Simulation summary

r2SCAN meta-GGA predicts that Sb_Si (site 4 of 4) in silica [C2] (doped with 5% antimony) has a cell spin magnetic moment of 1 Bohr magnetons and a maximum atom-resolved spin moment of 0.214 Bohr magnetons.
HSE06 hybrid DFT predicts that Ge substituting for Si (next to 1 Mo, 5 Si and 4 W) in HfW2MoSi8 [Fmmm] (1 in 16) (remark: doubtful: it includes the strain energy of another functional's geometry) has a substitutional energy of 0.6 eV.